Computed values

rev-vdW-DF2 gives the reaction SiHCl3* → SiCl3* + H* on Mo(110) (remark: this method missed its lab check; it probably has a faster way to split; the saddle is mainly another motion than the bond's breaking) a forward activation barrier from the adsorbed reactant of 0.14 eV and a saddle-point energy with respect to the gaseous reactant of -0.48 eV.

optB88-vdW//rev-vdW-DF2 predicts that cyclo[C(CH2CH3)CH2CH2CH2CH2CH]* → cyclo[C(CH2CH3)CH2CH2CH2CHCH]* + H* on Ru(0001) (remark: the same calculation in rev-vdW-DF2 missed its lab check) has a forward activation barrier from the adsorbed reactant of 0.18 eV and a saddle-point energy with respect to the gaseous reactant of -1.26 eV.